Task: estimate the vdW-DF result for C₅H₅ClIP (space group P2₁/m).
Answer: computed smallest direct gap 3.038 eV

Q: What does rev-vdW-DF2 give for S₆Se₄Sn₃Zr₂ (space group P3m1)?
A: The computed smallest direct gap is 1.032 eV.

Q: What does r2SCAN give for Ba₂CdF₂Se₂ (space group P-4m2) (+3.6% shear strain between [100] and [001])?
A: The computed smallest direct gap is 2.383 eV.

Q: What does vdW-DF-cx give for F₃I (space group P-1)?
A: The computed smallest direct gap is 1.608 eV.

Task: estimate the DD-r2SCANH result for ordered K₂.₅Li₀.₅Sb₀.₅As₀.₅ (space group R3m).
Answer: computed smallest direct gap 1.572 eV

Q: What does GLLB-SC give for AgCd2AlSe4 (space group Cm) (+3% uniaxial strain along [100], other dimensions held)?
A: The computed smallest direct gap is 1.116 eV.

Q: What does r2SCAN give for AgF₂K (space group Pmma)?
A: The computed smallest direct gap is 1.675 eV.

Task: estimate the HSE06 result for 33R-CSi (space group R3m) (at 8 GPa).
Answer: computed smallest direct gap 4.178 eV
In the lab, CSi (cubic, F-43m) at ambient pressure shows a smallest direct gap of 6.0 eV (300 K).

Task: estimate the HSE06 result for CuCdAlSe3 (space group Cm).
Answer: computed smallest direct gap 1.384 eV

Task: estimate the HSE06 result for Al₄In₂P₅Sb (space group P3m1) (+0.5% biaxial strain in the (10-10) plane).
Answer: computed smallest direct gap 1.258 eV, energy relative to the unstrained cell 0.556 meV/atom and mean in-plane stress, positive in tension 0.757 GPa

Q: What does HSE06 give for B₆NP₅ (space group Pmm2) (+3% biaxial strain in the (001) plane)?
A: The computed smallest direct gap is 1.622 eV, the median energy of the optical transitions is 7.338 eV, the energy relative to the unstrained cell is 24.22 meV/atom and the mean in-plane stress, positive in tension is 11.88 GPa.

Task: estimate the PBEsol0+SOC result for AsLuO₃ (space group R3m).
Answer: computed smallest direct gap 6.461 eV, shear modulus (Hill average) 26.62 GPa, Young's modulus (Hill average) 72.31 GPa, elastic constant C11 171.3 GPa, elastic constant C12 108.5 GPa and elastic constant C13 57.82 GPa